Simulation summary

Formula, Space group, Functional, Remark, Result
KYCoBr6, C2, HSE06, -, computed minimum direct band gap 4.05 eV
Cs₂TiIBr₅, "I4mm, #107", r2SCAN+rVV10, -, computed minimum direct band gap 1.38 eV; computed band-gap energy (incl. SOC) 1.10 eV
Na₃IO₄, "Pmn2₁, #31", r2SCAN, -, computed minimum direct band gap 2.39 eV; computed band-gap energy (incl. SOC) 2.37 eV
CaBi2SnO6, R3, GW (G₀W₀@r2SCAN), -, computed minimum direct band gap 4.65 eV; Z_VBM 0.76; quasi-particle pole strength at the conduction band bottom 0.81; computed band-gap energy (incl. SOC) 4.05 eV; computed minimum direct band gap with spin-orbit coupling 4.12 eV
C₁₅H₁₂N₂O₃, "P2₁, #4", HSE06, -, computed minimum direct band gap 4.49 eV; computed band-gap energy (incl. SOC) 4.49 eV
C12H12BIN8Pb, P-1, r2SCAN+rVV10, -, computed minimum direct band gap 3.88 eV; computed band-gap energy (incl. SOC) 3.39 eV
Hg₃ZnTe₄, "I4̄2m, #121", HSE06, -, computed minimum direct band gap 0.47 eV; computed band-gap energy (incl. SOC) 0.17 eV; computed minimum direct band gap with spin-orbit coupling 0.17 eV
AgCu₂SbSe₄, "I4̄2m, #121", HSE06, -, computed minimum direct band gap 0.28 eV; computed band-gap energy (incl. SOC) 0.21 eV; computed minimum direct band gap with spin-orbit coupling 0.21 eV
AlCrCl6, C2, HSE06, -, computed minimum direct band gap 4.09 eV
CsNd₂CuS₄, "Cmcm, #63", HSE06, 4f levels left out, computed minimum direct band gap 1.85 eV
RbPuNbO₆, "C2, #5", HSE06, -, computed minimum direct band gap 3.26 eV
Tl₃BiNp₂O₉, "P3̄m1, #164", HSE06, -, computed minimum direct band gap 2.70 eV
InTc₃O₁₂, "R3c, #161", r2SCAN, -, computed minimum direct band gap 3.92 eV
CsPd₂Te₃, "P3̄m1, #164", HSE06, -, computed minimum direct band gap 1.01 eV; computed band-gap energy (incl. SOC) 0.73 eV; computed minimum direct band gap with spin-orbit coupling 0.79 eV
C₁₅H₁₈N₄O₃, "P2₁, #4", r2SCAN+rVV10, -, computed minimum direct band gap 3.39 eV
Cs2LiEuI6, Fm-3m, HSE06, -, computed minimum direct band gap 0.46 eV
Ba₂P₂O₇, "P1, #1", HSE06, -, computed minimum direct band gap 7.32 eV; computed band-gap energy (incl. SOC) 7.22 eV
Sr(XeF2)3(PF6)2, C2/m, HSE06, -, computed minimum direct band gap 5.04 eV; computed band-gap energy (incl. SOC) 4.79 eV; computed minimum direct band gap with spin-orbit coupling 4.81 eV
CuAl5Te8, P-42m, HSE06, -, computed minimum direct band gap 1.74 eV; computed band-gap energy (incl. SOC) 1.55 eV; computed minimum direct band gap with spin-orbit coupling 1.55 eV
C₉H₂₇Ge₄, "R3̄, #148", HSE06, -, computed minimum direct band gap 5.16 eV; computed band-gap energy (incl. SOC) 5.10 eV
AgCo₂GaF₈, "C2/m, #12", HSE06, -, computed minimum direct band gap 3.77 eV
Gd₂H₂Br₃Cl, "P3m1, #156", HSE06, -, computed minimum direct band gap 4.77 eV
MgFeInO₄, "Imma, #74", HSE06, -, computed minimum direct band gap 4.19 eV
CeZn3As3, Ama2, HSE06, -, computed minimum direct band gap 0.78 eV
Bi₂MnTiO₆, "Pm, #6", HSE06, -, computed minimum direct band gap 2.56 eV; computed band-gap energy (incl. SOC) 2.26 eV
Sr₆Y₂Ga₄O₁₅, "C2, #5", HSE06, -, computed minimum direct band gap 5.23 eV; computed band-gap energy (incl. SOC) 5.23 eV
C₇H₉ClN₄O, "P1̄, #2", HSE06, -, computed minimum direct band gap 4.27 eV; computed band-gap energy (incl. SOC) 4.20 eV
TbAgSe2, I41md, r2SCAN, 4f levels left out, computed minimum direct band gap 2.06 eV
belovite-type NaSr₃Gd(PO₄)₃F, -, HSE06, -, computed minimum direct band gap 7.29 eV
Tl2AuInBr6, P1, HSE06, -, computed minimum direct band gap 3.06 eV; computed band-gap energy (incl. SOC) 2.68 eV; computed minimum direct band gap with spin-orbit coupling 2.97 eV
BaPdH₂Cl₈, "P1̄, #2", HSE06, -, computed minimum direct band gap 2.59 eV; computed band-gap energy (incl. SOC) 2.52 eV
Pb₂Pa₂S₇, "Imm2, #44", HSE06, -, computed minimum direct band gap 1.56 eV; computed band-gap energy (incl. SOC) 1.16 eV; computed minimum direct band gap with spin-orbit coupling 1.40 eV